First-principles data

| crystal | system | method | remark | result |
|---|---|---|---|---|
| amorphous WO3, OH coverage 4.1 nm⁻² (native WOx model) | H2O adsorbed on a full inhibitor layer of butylphosphonic acid (bound by BuPO3H2 + OH* → PC4H10O3* + H2O; 1.4 per nm²), 1.46 nm² periodic slab model | transition-state theory on rev-vdW-DF2//r2SCAN+rVV10 | r2SCAN+rVV10 missed its lab check on layers' densities and losses; one patch of a glass that a learned potential made | molecular desorption activation energy from the local Arrhenius slope at 250 °C 0.50 eV; common logarithm of k_des in s⁻¹ for the molecularly adsorbed species leaving intact at 150 °C 10.5; common logarithm of k_des in s⁻¹ for the molecularly adsorbed species leaving intact at 250 °C 11.6; common logarithm of k_des in s⁻¹ for the molecularly adsorbed species leaving intact at 350 °C 12.4; common logarithm of k_des in s⁻¹ for the molecularly adsorbed species leaving intact at 450 °C 12.9 |
| bare Ru(0001) | (cyclopentadienyl)tris(dimethylamido)hafnium adsorbed on a full inhibitor layer of benzenethiol (bound by PhSH → C6H5S* + ½ H2; 1.9 per nm²), 1.57 nm² cell | transition-state theory on r2SCAN+rVV10 | not checked against measurements; with estimated vibrations | molecular desorption activation energy from the local Arrhenius slope at 250 °C 0.80 eV; log10(A_des / s⁻¹) for molecular desorption at 250 °C 19.1; common logarithm of k_des in s⁻¹ for the molecularly adsorbed species leaving intact at 150 °C 9.5; common logarithm of k_des in s⁻¹ for the molecularly adsorbed species leaving intact at 250 °C 11.4; common logarithm of k_des in s⁻¹ for the molecularly adsorbed species leaving intact at 350 °C 12.6 |
| amorphous SiO2 surface with an OH density of 4.1 nm⁻² | H2 adsorbed on a full inhibitor layer of CF3COOH (bound by CF3COOH + OH* → C2O2F3* + H2O; 3.4 per nm²), 1.45 nm² periodic slab model | transition-state theory on ωB97M-V//r2SCAN+rVV10 | r2SCAN+rVV10 missed its lab check on layers' densities and losses; one patch of a glass that a learned potential made; the slab has a lower form | molecular desorption activation energy from the local Arrhenius slope at 250 °C 0.02 eV; common logarithm of k_des in s⁻¹ for the molecularly adsorbed species leaving intact at 150 °C 12.3; common logarithm of k_des in s⁻¹ for the molecularly adsorbed species leaving intact at 250 °C 12.4; common logarithm of k_des in s⁻¹ for the molecularly adsorbed species leaving intact at 350 °C 12.5; common logarithm of k_des in s⁻¹ for the molecularly adsorbed species leaving intact at 450 °C 12.5 |
| amorphous HfO2 surface with an OH density of 6.7 nm⁻² | (cyclopentadienyl)tris(dimethylamido)hafnium adsorbed on a full inhibitor layer of benzotriazole (bound by benzotriazole + OH* → C6H4N3* + H2O; 4.2 per nm²), 1.19 nm² periodic slab model | transition-state theory on r2SCAN+rVV10 | not checked against measurements; one patch of a glass that a learned potential made; with estimated vibrations | molecular desorption activation energy from the local Arrhenius slope at 250 °C 0.84 eV; log10(A_des / s⁻¹) for molecular desorption at 250 °C 19.1; common logarithm of k_des in s⁻¹ for the molecularly adsorbed species leaving intact at 150 °C 9.1; common logarithm of k_des in s⁻¹ for the molecularly adsorbed species leaving intact at 250 °C 11.1; common logarithm of k_des in s⁻¹ for the molecularly adsorbed species leaving intact at 350 °C 12.3 |
| bare cubic TaN(100), distorted | MoO2Cl2 adsorbed on a full inhibitor layer of pyridine (bound by pyridine → C5H4N* + ½ H2; 5.2 per nm²), less one molecule per cell,, 1.54 nm² cell | transition-state theory on optB88-vdW//r2SCAN+rVV10 | not checked against measurements; its electronic state is in doubt; the ideal slab's distortion is peculiar to this cell; with estimated vibrations | molecular desorption activation energy from the local Arrhenius slope at 400 °C 3.24 eV; common logarithm of k_des in s⁻¹ for the molecularly adsorbed species leaving intact at 250 °C -11.4; common logarithm of k_des in s⁻¹ for the molecularly adsorbed species leaving intact at 400 °C -4.4; common logarithm of k_des in s⁻¹ for the molecularly adsorbed species leaving intact at 550 °C 0.0 |
| Cu (111), bare | tricarbonyl(trimethylenemethane)ruthenium adsorbed on a full inhibitor layer of 1-hexene (bound by BuCHCH2 → C6H11* + ½ H2; 2.7 per nm²), 1.48 nm² periodic slab model | transition-state theory on optB88-vdW//r2SCAN+rVV10 | not checked against measurements; with estimated vibrations | molecular desorption activation energy from the local Arrhenius slope at 250 °C 0.80 eV; common logarithm of k_des in s⁻¹ for the molecularly adsorbed species leaving intact at 150 °C 8.0; common logarithm of k_des in s⁻¹ for the molecularly adsorbed species leaving intact at 250 °C 9.8; common logarithm of k_des in s⁻¹ for the molecularly adsorbed species leaving intact at 350 °C 11.1 |
| disordered RuO2 layer on Ru(0001), with 3.8 OH per nm² (a model of ruthenium's native oxide), carrying the product of O-H* + MoOF4 → O-MoOF3* + HF | H2 adsorbed, 1.57 nm² periodic slab model | transition-state theory on optB88-vdW//r2SCAN+rVV10 | not checked against measurements; its electronic state is in doubt; one patch of a glass that a learned potential made | molecular desorption activation energy from the local Arrhenius slope at 250 °C 0.03 eV; common logarithm of k_des in s⁻¹ for the molecularly adsorbed species leaving intact at 150 °C 12.3; common logarithm of k_des in s⁻¹ for the molecularly adsorbed species leaving intact at 250 °C 12.4; common logarithm of k_des in s⁻¹ for the molecularly adsorbed species leaving intact at 350 °C 12.4; common logarithm of k_des in s⁻¹ for the molecularly adsorbed species leaving intact at 450 °C 12.4 |
| clean TiN(100) surface | Mo(CO)6 adsorbed on a full inhibitor layer of 1-hexyne (bound by BuCCH → C6H9* + ½ H2; 5.6 per nm²), less one molecule per cell,, 1.78 nm² periodic slab model | transition-state theory on r2SCAN+rVV10 | not checked against measurements; with estimated vibrations | molecular desorption activation energy from the local Arrhenius slope at 250 °C 0.52 eV; log10(A_des / s⁻¹) for molecular desorption at 250 °C 16.4; common logarithm of k_des in s⁻¹ for the molecularly adsorbed species leaving intact at 150 °C 10.2; common logarithm of k_des in s⁻¹ for the molecularly adsorbed species leaving intact at 250 °C 11.4; common logarithm of k_des in s⁻¹ for the molecularly adsorbed species leaving intact at 350 °C 12.2 |
| W(110) with a (2×1) array of threefold-coordinated O adatoms at a coverage of 0.5 ML | MoCl5 adsorbed, 1.13 nm² periodic slab model | transition-state theory on optB88-vdW//r2SCAN+rVV10 | not checked against measurements | molecular desorption activation energy from the local Arrhenius slope at 250 °C 1.87 eV; common logarithm of k_des in s⁻¹ for the molecularly adsorbed species leaving intact at 150 °C -5.0; common logarithm of k_des in s⁻¹ for the molecularly adsorbed species leaving intact at 250 °C -0.7; common logarithm of k_des in s⁻¹ for the molecularly adsorbed species leaving intact at 350 °C 2.2; common logarithm of k_des in s⁻¹ for the molecularly adsorbed species leaving intact at 450 °C 4.2 |
| bare Pt(111) | methoxo(methyl)bis(methylcyclopentadienyl)hafnium adsorbed, 1.07 nm² cell | transition-state theory on optB88-vdW//r2SCAN+rVV10 | not checked against measurements; its electronic state is in doubt | molecular desorption activation energy from the local Arrhenius slope at 250 °C 1.82 eV; common logarithm of k_des in s⁻¹ for the molecularly adsorbed species leaving intact at 150 °C -2.5; common logarithm of k_des in s⁻¹ for the molecularly adsorbed species leaving intact at 250 °C 1.6; common logarithm of k_des in s⁻¹ for the molecularly adsorbed species leaving intact at 350 °C 4.4; common logarithm of k_des in s⁻¹ for the molecularly adsorbed species leaving intact at 450 °C 6.4 |
| amorphous MoO3 slab with a surface OH density of 4.1 per nm², modeling the native oxide on molybdenum | MoO2Cl2 adsorbed on a full inhibitor layer of ethanol (bound by EtOH + OH* → C2H5O* + H2O; 3.4 per nm²), 1.46 nm² periodic slab model | transition-state theory on r2SCAN+rVV10 | not checked against measurements; one patch of a glass that a learned potential made; with estimated vibrations | molecular desorption activation energy from the local Arrhenius slope at 400 °C 0.82 eV; log10(A_des / s⁻¹) for molecular desorption at 400 °C 18.1; common logarithm of k_des in s⁻¹ for the molecularly adsorbed species leaving intact at 250 °C 10.2; common logarithm of k_des in s⁻¹ for the molecularly adsorbed species leaving intact at 400 °C 12.0; common logarithm of k_des in s⁻¹ for the molecularly adsorbed species leaving intact at 550 °C 13.1 |
| Mo (110), bare | tris(tert-butoxy)(hydroxy)silane adsorbed on a full inhibitor layer of aniline (bound by aniline → C6H6N* + ½ H2; 2.6 per nm²), 1.54 nm² periodic slab model | transition-state theory on optB88-vdW//r2SCAN+rVV10 | not checked against measurements; with estimated vibrations | molecular desorption activation energy from the local Arrhenius slope at 250 °C 1.06 eV; common logarithm of k_des in s⁻¹ for the molecularly adsorbed species leaving intact at 150 °C 7.0; common logarithm of k_des in s⁻¹ for the molecularly adsorbed species leaving intact at 250 °C 9.5; common logarithm of k_des in s⁻¹ for the molecularly adsorbed species leaving intact at 350 °C 11.1 |
| amorphous Al2O3 surface with 7.2 F atoms per nm² | tetrakis(dimethylamido)hafnium adsorbed on a full inhibitor layer of aniline (bound by aniline → aniline*; 0.9 per nm²), 1.11 nm² periodic slab model | transition-state theory on HSE06-D3(BJ)//r2SCAN+rVV10 | not checked against measurements; one patch of a glass that a learned potential made; the slab has a lower form; with estimated vibrations | molecular desorption activation energy from the local Arrhenius slope at 250 °C 1.51 eV; common logarithm of k_des in s⁻¹ for the molecularly adsorbed species leaving intact at 150 °C 3.8; common logarithm of k_des in s⁻¹ for the molecularly adsorbed species leaving intact at 250 °C 7.2; common logarithm of k_des in s⁻¹ for the molecularly adsorbed species leaving intact at 350 °C 9.5 |
| hydroxylated rutile SnO2(110), with 4.7 terminal OH and 4.7 bridging OH per nm² | RuO4 adsorbed, 1.29 nm² periodic slab model | transition-state theory on optB88-vdW//r2SCAN+rVV10 | not checked against measurements; sensitive to the slab's thickness | molecular desorption activation energy from the local Arrhenius slope at 250 °C 0.38 eV; common logarithm of k_des in s⁻¹ for the molecularly adsorbed species leaving intact at 150 °C 10.8; common logarithm of k_des in s⁻¹ for the molecularly adsorbed species leaving intact at 250 °C 11.7; common logarithm of k_des in s⁻¹ for the molecularly adsorbed species leaving intact at 350 °C 12.3; common logarithm of k_des in s⁻¹ for the molecularly adsorbed species leaving intact at 450 °C 12.6 |